When HfZn11Al (C2/m) is calculated with r²SCAN, the C44 is 80.8 GPa, the C55 is 70.1 GPa, the C66 is 67.1 GPa, the C15 is 1.1 GPa, the C25 is -1.5 GPa and the C35 is -1.0 GPa. We ran r²SCAN+rVV10 on Zr2Te (C2/m) and found that its C46 is -1.2 GPa.